titanium silicide TiSi2 (Fddd), randomly distributed S_Si substitutional defects, 11.9 defects per 100 lattice sites, i.e. 18% of the Si sublattice; GGA-PBEsol; typical S–S NN distance: 2.92 Å; typical nearest-neighbor distance from S to Ti: 2.49 Å; typical nearest-neighbor distance from S to Si: 2.49 Å; typical Ti–Ti NN distance: 3.10 Å; typical nearest-neighbor distance from Ti to Si: 2.54 Å; typical Si–Si NN distance: 2.46 Å